First-principles data

r2SCAN ΔSCF on r2SCAN+rVV10 geometries predicts that a surface N atom (bonded to 3 Si; 3.1 Å below the surface's top heavy atom) of amorphous Si3N4 with 4.3 F and 4.3 NH per nm² (remark: its lab check passed, but had no case like this; one small patch, and a learned potential made the glass; the surface is metastable, as it has a lower form) has a core-level N 1s binding energy (from the vacuum level, calibrated to one measured line) of 402.11 eV.
HSE06 ΔSCF on r2SCAN+rVV10 geometries predicts that an N atom (in C7H12HfNS; bonded to 2 C and Hf) of the adsorbed product of the step O-Hf(C5H5)(NMe2)2* + H2S → O-Hf(C5H5)(NMe2)(SH)* + HNMe2 (earlier: HfCp(NMe2)3 binds at O-H and loses NMe2 as HNMe2) on (101)-oriented α-cristobalite SiO$_{2}$ with a single-silanol surface concentration of 4.9 × 10¹⁴ cm⁻² (coverage 0.61 × 10¹⁴ cm⁻²) (remark: its lab check passed, but had no case like this; the product may have lower forms) has a core-level N 1s binding energy (from the vacuum level of the adsorbate-free surface, calibrated to one measured line) of 403.46 eV.